Computed values

iron ad-atom on a single freestanding sheet of 2H-phase WSe$_{2}$
functional: rev-vdW-DF2
remark: not checked against measurements
binding energy of the free neutral atom to the sheet (positive if bound): 1.55 eV

the reaction cyclo[CCHCHCHCHCH]* → cyclo[CCCHCHCHCH]* + H* on Rh(111)
functional: RPBE//rev-vdW-DF2
activation barrier from the adsorbed reactant: 0.56 eV

IrF6 adsorbed on Ir(111) precovered with 9.7 F per nm², 1.03 nm² cell
functional: r2SCAN+rVV10//rev-vdW-DF2
remark: the same calculation in rev-vdW-DF2 missed its lab check on clean surfaces
adsorption energy (negative if bound): -2.89 eV
change in adsorption energy from the clean surface (positive if weaker): 0.02 eV

low-density a-InGaZnO$_{4}$ (ρ = 5.53 g/cm³), O atom (bonded to 2 In and 1 Zn; 3.39 Å from the defect) at an O vacancy holding one H (charge +1; as H on metal; the missing O was bonded to 1 Ga and 3 Zn; nearest metals Ga at 1.9 Å, Zn at 2.1 Å, Zn at 2.7 Å, Zn at 3.3 Å and Zn at 3.4 Å)
functional: HSE06 on r2SCAN geometries
remark: such values missed their lab check; a learned potential made the glass
quadrupole coupling C_Q of ¹⁷O: 4.72 MHz

fluorinated bixbyite In2O3(111), with 3.4 F per nm², reaction In* + 3 F* + NH3(g) → In vacancy + InF3(NH3)(g) at a top In atom (originally bonded to 3 O and 3 F), 1.78 nm² cell
functional: HSE06-D3(BJ)//r2SCAN+rVV10
remark: not checked against measurements
overall reaction energy per atom removed: 4.68 eV

Cu (Fm-3m), Ti-N pair (Ti on Cu's site and interstitial N), 108-site supercell, 1.83 Å apart, sharing 4 host neighbours, N beside 5 Cu
functional: r²SCAN
remark: not checked against measurements
binding energy (positive if they attract): 1.474 eV

amorphous multicomponent oxide with In, Ga and Zn cations in a mole ratio of 5:1:6, O atom (bonded to 3 In and 1 Zn; 2.40 Å from the defect) at interstitial H (charge -1; as H on metal; nearest metals Zn at 1.6 Å, Zn at 1.7 Å, In at 2.7 Å, In at 3.4 Å and Ga at 3.6 Å)
functional: r²SCAN
remark: not checked against measurements; a learned potential made the glass; usually not the lowest form at this charge; includes a lasting rearrangement of the glass; without the cell's charged background, about 0.2 eV higher per unit of positive charge; with the core hole its sign may differ
initial-state O 1s binding-energy shift (relative to its element's mean in the defect-free film): -0.13 eV
initial-state O 1s binding-energy shift (relative to the same atom without the defect): -0.50 eV

a-SiO$_{2}$ (4.1 OH/nm²), trimethylaluminium adsorbed on a full inhibitor layer of bis(dimethylamino)dimethylsilane (bound by SiMe2(NMe2)2 + H* → SiC4H12N* + C2H7N; 2.1 per nm²), 1.45 nm² cell, gas at 10 Pa
functional: transition-state theory on HSE06-D3(BJ)//r2SCAN+rVV10
remark: not checked against measurements; one patch of a glass that a learned potential made; the slab has a lower form; with estimated vibrations
log10 of the equilibrium fractional coverage by the intact molecule, ignoring reactions (250 °C): -3.1

Ga vacancy near the interface of Al2O3 on GaN(0001), 3.4 Å into the GaN from interface 1, the Ga face, (0001), of GaN against Al2O3, at a site bonded to 4 N
functional: HSE06
remark: one site in one model; the defect moves or rebonds away from this site; this method missed its lab check
isotropic N-14 hyperfine coupling of the atom with the most spin (charge state +4): 50.7 MHz

AlMe2Cl adsorbed on zinc-blende ZnS(110), with one H2S for each top Zn, a third of them split into SH and H, coverage 0.82 per nm², intact
functional: r2SCAN+rVV10
shortest bond from adsorbate Al to surface S: 2.40 Å
shortest hydrogen bond (S-H···Cl, from the surface's H to the acceptor): 2.19 Å
largest change in Al-Cl bond length on adsorption: 0.104 Å
largest change in Al-C bond length on adsorption: 0.017 Å

one Bi atom on free-standing monolayer 1H-MoTe2 with one Te vacancy in the upper face
functional: RPBE on r2SCAN+rVV10 geometries
remark: not checked against measurements
barrier to pass through the sheet from where it lands (from above): 5.34 eV
barrier to pass through the sheet from where it lands (from below): 2.32 eV

cubic BAs (F$\bar{4}$3m), four-layer ABAB-stacked (hexagonal) inclusion on (111), both faces together, repeated every 53 Å
functional: TASK on r2SCAN geometries
remark: not checked against measurements; a shift away from the gap comes only from the repetition
theoretical band gap narrowing: 0.067 eV
valence band edge relative to the perfect crystal's: 0.106 eV
conduction band edge relative to the perfect crystal's: 0.039 eV

Si$_{36}$F$_{8}$O$_{68}$ model of FSG (SiOF) containing 7 atom % F, reaction Si-O + HF → Si-F + H-O of one molecule with one Si-O bond, at one 1.62 Å bond picked as typical, with the attacked Si bonded to 4 O, and the leaving O to 2 Si at an angle of 142° to the bond
functional: PBE0-D3(BJ) on r2SCAN+rVV10 geometries
remark: not checked against measurements; the glass is a bond-switching model
energy of the molecule beside the bond before it reacts (relative to the free gas and the empty glass): -0.41 eV

amorphous multicomponent oxide with In, Ga and Zn cations in a mole ratio of 1:1:2, O atom (bonded to 1 Ga and 3 Zn; 2.87 Å from the defect) at an O vacancy holding one H (charge +1; as H on metal; the missing O was bonded to 1 In and 2 Zn; nearest metals Zn at 1.8 Å, Zn at 1.9 Å, In at 2.8 Å, Zn at 2.8 Å and Zn at 3.3 Å)
functional: HSE06 on r2SCAN geometries
remark: such values missed their lab check; a learned potential made the glass
quadrupole coupling C_Q of ¹⁷O: -2.58 MHz

reaction Mo(PhEt)* → Mo* + PhEt* on Mo(110), PhEt: ethylbenzene
functional: rev-vdW-DF2
remark: this method missed its lab check
activation barrier from the adsorbed reactant: 0.45 eV

tetragonal MgF$_{2}$, Fe incorporated on the Mg sublattice ($\mathrm{Fe_{Mg}}$)
functional: DD-RSH-CAM
remark: a further charge may be stable; this method missed its lab check
lowest stable charge: -1 e

MnP-type PdSi (Pnma), r2SCAN structure, axes b < a < c
functional: HSE06
mean Fermi velocity: 9.76 ×10⁵ m/s

an isolated pair of neutral Al and S atoms, lowest electronic state found, relative to the separate atoms
functional: scalar-relativistic Hartree-Fock
remark: not checked against measurements
interaction energy (1.5 Å apart): 4.598 eV
interaction energy (1.6 Å apart): 1.374 eV
interaction energy (1.8 Å apart): -1.775 eV

C$_{2}$H$_{6}$ adsorbed on fluorinated β-Ga$_{2}$O$_{3}$(010) with 2.9 terminal and 8.7 bridging F per nm², coverage 0.73 per nm², intact
functional: r2SCAN+rVV10
remark: not checked against measurements; the surface is metastable, as it has a lower form
adsorption energy (negative if bound): -0.42 eV

a-In-Zn-O (cation ratio In:Zn = 5:1), In atom (bonded to 6 O; 2.54 Å from the defect) (the lower in coupling of 2 such) at interstitial H (charge +1; as a hydroxyl; nearest metals Zn at 2.2 Å, In at 2.5 Å, In at 2.5 Å, Zn at 2.7 Å and In at 2.8 Å)
functional: r²SCAN
remark: such values missed their lab check, which had only other elements; a learned potential made the glass; the sign means little, as η is near 1
quadrupole coupling C_Q of ¹¹⁵In: 115 MHz
field-gradient asymmetry η: 0.92

hexagonal Ti$_{5}$Si$_{3}$ (P6$_{3}$/mcm), Cu incorporated on the Si sublattice ($\mathrm{Cu_{Si}}$)
functional: RPBE on r2SCAN geometries
remark: not checked against measurements
solution energy (against bulk Cu and bulk Si): 2.05 eV

Si(111), with one H on each top Si atom, band of the antisymmetric deformation of CH3 bonded to C (mixed with the scissor of CH2 bonded to C and N; 7 modes per cell) at the reacting site after the step Si-H* + Hf(NEtMe)4 → Si-Hf(NEtMe)3* + HNEtMe, 1.2 nm² cell
functional: PBEsol
remark: the product may have lower forms
harmonic wavenumber (intensity-weighted mean): 1407 cm-1

the reaction SiI3OC(CH3)(CHC(CH3)(O))* → SiI2OC(CH3)(CHC(CH3)(O))* + I* on Ru/Si-terminated CsCl-type RuSi(110)
functional: RPBE//rev-vdW-DF2
remark: not checked against measurements; a lower, chelated state may have been missed
reaction energy (each species adsorbed separately): -1.99 eV

cubic C (Fd$\bar{3}$m), C–C defect pair ($\mathrm{C_{i}}$–$\mathrm{C_{i}}$), in its lowest form at each charge
functional: DD-r2SCAN
transition level above valence band (0/-1): 4.88 eV
pressure coefficient of the transition level's height above the valence band (0/-1): 11 meV/GPa
pressure coefficient of the transition level's depth below the conduction band (0/-1): -6 meV/GPa